{"formula": "AgPtF6", "sg": "C2/c", "xc": "DFT-HSE06", "largest sphere-integrated Ag moment magnitude [Bohr magnetons]": 0.63}
{"formula": "C13H17FO2", "sg": "C2, #5", "xc": "r2SCAN+rVV10", "avg. Bader charge (C) [e]": 0.13, "avg. Bader charge (H) [e]": 0.07, "avg. Bader charge (O) [e]": -1.09, "avg. Bader charge (F) [e]": -0.70}